crystal; system; method; remark; C_Q(⁷¹Ga) [MHz]; quadrupolar asymmetry parameter η_Q
amorphous In-Ga-O with In:Ga = 1:2; "Ga atom (bonded to 4 O; 2.51 Å from the defect) at interstitial H (charge -1; as a hydroxyl; nearest metals Ga at 2.5 Å, In at 2.7 Å, Ga at 2.8 Å, Ga at 3.0 Å and In at 3.1 Å)"; r2SCAN; "such values missed their lab check; a learned potential made the glass; metals trap two of the electrons, and in HSE06 such forms are almost never as stable as charge +1; the sign means little, as η is near 1"; -8.1; 0.96